{"compound": "cubic diamond (C)", "system": "Ga_C, charge 0, spin 1/2, about C3v symmetry, nucleus: C with 3 C at 1.50 to 1.52 Å and 1 Ga at 1.78 Å, 2.92 Å from the atom with the most spin, mean of 3 alike", "method": "PBEsol on HSE06 geometries", "isotropic ¹³C hyperfine coupling a [MHz]": 0.31, "axial ¹³C hyperfine coupling b (A∥ = a + 2b) [MHz]": 4.07, "net spin on the atom (in its Voronoi cell) [electrons]": 0.030}
{"compound": "4H-SiC", "space_group": "P6_3mc, #186", "system": "Cl_C–N_C center, 4H polytype, charge +1, spin 1/2, on the hexagonal site of C and the hexagonal site of C, about C1 symmetry, nucleus: C with 4 Si at 1.87 to 1.90 Å, 4.41 Å from the atom with the most spin", "method": "r2SCAN on HSE06 geometries", "remark": "in a test radical the isotropic part was over 25% off the all-electron value", "isotropic ¹³C hyperfine coupling a [MHz]": 23.6, "axial ¹³C hyperfine coupling b (A∥ = a + 2b) [MHz]": 1.41}
{"compound": "corundum (Al2O3)", "system": "C_O–Y_Al center, charge +1, spin 1/2, about C1 symmetry, nucleus: C with 1 O at 1.54 Å, 3 Al at 1.98 to 2.10 Å and 1 Y at 2.49 Å, part of the defect and with the most spin", "method": "DD-PBE0 on HSE06 geometries", "remark": "a lower, rearranged state exists", "isotropic ¹³C hyperfine coupling a [MHz]": 78.1, "axial ¹³C hyperfine coupling b (A∥ = a + 2b) [MHz]": 71.8, "net spin on the atom (in its Voronoi cell) [electrons]": 0.710}
{"compound": "α-quartz SiO2", "space_group": "P3_221, #154", "system": "C_O–Cu_i center, charge +2, spin 1/2, about C1 symmetry, nucleus: C with 2 Si at 1.84 to 1.85 Å and 1 Cu at 2.11 Å, part of the defect and with the most spin", "method": "PBEsol on HSE06 geometries", "remark": "may be spin-contaminated", "isotropic ¹³C hyperfine coupling a [MHz]": 100, "axial ¹³C hyperfine coupling b (A∥ = a + 2b) [MHz]": -39.3, "net spin on the atom (in its Voronoi cell) [electrons]": 0.858}
{"compound": "HfZrO4", "space_group": "Pc", "system": "Al on Zr's site next to C on O's site, polar orthorhombic phase, Hf and Zr in alternate (001) planes, charge 0, spin 1/2, on the O site with 1 Hf and 2 Zr at a mean 2.11 Å, about C1 symmetry, nucleus: C with 1 O at 1.48 Å, 1 Al at 1.94 Å and 1 Hf at 2.31 Å, part of the defect and with the most spin", "method": "DFT-HSE06", "isotropic ¹³C hyperfine coupling a [MHz]": 83.4, "axial ¹³C hyperfine coupling b (A∥ = a + 2b) [MHz]": 67.9, "net spin on the atom (in its Voronoi cell) [electrons]": 0.756, "net s spin on the atom (in its PAW sphere) [electrons]": 0.024, "net p spin on the atom (in its PAW sphere) [electrons]": 0.365}
{"compound": "hexagonal BN", "system": "C_N–C_N center, at the measured lattice, charge +1, spin 1/2, about C2v symmetry, nucleus: C with 3 B at 1.51 to 1.54 Å, part of the defect and with the most spin, mean of 2 alike", "method": "r2SCAN on HSE06 geometries", "remark": "in a test radical the isotropic part was over 25% off the all-electron value", "isotropic ¹³C hyperfine coupling a [MHz]": 40.5, "axial ¹³C hyperfine coupling b (A∥ = a + 2b) [MHz]": 25.5}
{"compound": "monoclinic ZrO2", "space_group": "P21/c", "system": "C on O's site next to Cl on O's site, charge 0, spin 1/2, on the O site with 4 Zr at a mean 2.21 Å and the O site with 3 Zr at a mean 2.09 Å, about C1 symmetry, nucleus: C with 4 Zr at 2.20 to 2.31 Å and 1 Cl at 2.49 Å, part of the defect and with the most spin", "method": "DD-PBE0 on HSE06 geometries", "remark": "this charge is never the stable one", "isotropic ¹³C hyperfine coupling a [MHz]": 27.3, "axial ¹³C hyperfine coupling b (A∥ = a + 2b) [MHz]": 56.0, "net spin on the atom (in its Voronoi cell) [electrons]": 0.649}